| crystal | symmetry | system | theory | average DOS within approximately ±0.2 eV of the Fermi level [states/eV per atom] |
|---|---|---|---|---|
| Sc3SiS2 | Immm | +1% biaxial strain in the (001) plane, other dimensions held | LDA | 0.324 |